F occupying the oxygen site in amorphous 5:1:3 In-Ga-Zn oxide
functional: HISS
remark: a learned potential made the glass; not checked against measurements; the sites that gave a value needn't be typical
standard deviation σ of the site-resolved reaction energies for filling oxygen vacancies of charge 0 from ½F₂ to give defects of charge +1 with the Fermi level at the bottom of the conduction band: 0.52 eV
standard deviation σ of the site-resolved reaction energies for filling oxygen vacancies of charge +2 from ½F₂ to give defects of charge +1 with the Fermi level at the bottom of the conduction band: 0.33 eV